Computed values

diamond (C), Pt substitutional (PtC), net spin 3 μB at charge -1 and 2 μB at charge -2 by DD-r2SCAN (remark: such values missed their lab check) => emission width at 0 K (hole capture at charge -2) 0.18 eV